Computed values

O6RuTeZn [P42nm] was studied in DFT-r2SCAN, where its magnetic moment equals 0.00 μB/atom. Within r2SCAN+rVV10, Na2PuTe4Th [P2/m] is found to have a states at Fermi level with spin-orbit coupling of 0.53 per eV per atom. Br3H4InN [P-1] was studied in r2SCAN+rVV10, where its mean Bader basin volume (N) equals 16.2 Å³, its mean Bader basin volume (H) equals 3.2 Å³, its mean Bader basin volume (In) equals 23.6 Å³ and its mean Bader basin volume (Br) equals 38.5 Å³. Within DFT-r2SCAN, AsBiSc4Te2 [P2/m] is found to have a volume of 24.7 Å³/atom. Within r2SCAN+rVV10, As3Sr3Zn [Cmce] is found to have a nearest neighbours (Zn–As) of 2.51 Å, a nearest neighbours (Sr–Zn) of 3.06 Å and a nearest neighbours (Sr–As) of 3.14 Å. Within DFT-r2SCAN, CuLuSi [P63/mmc] is found to have a colour CIELAB (L*) of 80, a colour CIELAB (a*) of 1, a colour CIELAB (b*) of 22 and a colour CIELAB (C*) of 22. Within r2SCAN+rVV10, Ag2BiGeS4 [Pmn21] is found to have a states at the Fermi level per eV per atom of its element (Ag 4d) of 0.013, a states at the Fermi level per eV per atom of its element (Bi 6s) of 0.007, a states at the Fermi level per eV per atom of its element (Bi 6p) of 0.69, a states at the Fermi level per eV per atom of its element (Ge 4s) of 0.072, a states at the Fermi level per eV per atom of its element (Ge 4p) of 0.056 and a states at the Fermi level per eV per atom of its element (S 3p) of 0.085. C26H36MnN2O14 [P-1] was studied in r2SCAN+rVV10, where its electron density of states mass equals 11 m_e, its effective density of conduction states at 300 K equals 9.5e+20 per cm³, its distance to the next conduction band of its spin equals 0.04 eV, its distance to the conduction bottom of the other spin equals 0.00 eV, its hole density of states mass equals 8.7 m_e and its effective density of valence states at 300 K equals 6.4e+20 per cm³. Ca5N6Sn2 [C2/m] was studied in DFT-r2SCAN, where its electron effective mass equals 0.32 m_e. CeGeH2Ru [Cmcm] was studied in DFT-HSE06, where its sizes of the largest moments within atomic spheres (Ce) equals 0.91 μB. MgIrGa4 [Pmma] was studied in DFT-r2SCAN, where its volume equals 17.1 Å³/atom. Bi2NbO5F [Pca21] was studied in DFT-r2SCAN, where its electron density of states mass equals 1.5 m_e, its effective density of conduction states at 300 K equals 4.8e+19 per cm³, its distance to the next conduction band equals 0.00 eV, its hole mass equals 2.8 m_e, its hole density of states mass equals 3.4 m_e and its effective density of valence states at 300 K equals 1.6e+20 per cm³. KLiY2Cl8 [P2/m] was studied in r2SCAN+rVV10, where its electron effective mass equals 2.00 m_e. Within DFT-r2SCAN, Ca5S6Y [C2/m] is found to have a mean Bader charge (Ca) of 1.48 e, a mean Bader charge (Y) of 1.93 e and a mean Bader charge (S) of -1.55 e. Within DFT-r2SCAN, Sr2AuSn3 [Fmmm] is found to have a mean interband ε2 from 800 to 2500 nm of 19. Ba3Ga4Rh4 [I-43m] was studied in DFT-r2SCAN, where its computed band gap equals 0.00 eV.